Simulation summary

formula & system & theory & greatest force pulling the O back [eV/Å] & rise of the O at the greatest force [Å] & angle of its flight from the normal (as the O comes clear) [degrees] & kinetic energy of its lateral motion (as the O comes clear) [eV] & kinetic energy of the slab (as the O comes clear) [eV] & largest displacement in the slab (as the O comes clear) [Å] \\
\hline
Ru(0001), with a quarter layer of O in hcp hollows (2×2) & recoil ejection of O from the surface, kick 25° from the outward normal at a random open azimuth to the O atom, which has 3 O-Ru bonds to the surface and is outermost, 1.01 nm² cell at 0 K, one trajectory after a recoil of 7.612 eV & r2SCAN molecular dynamics & 4.61 & 0.87 & 61 & 1.30 & 0.17 & 0.17 \\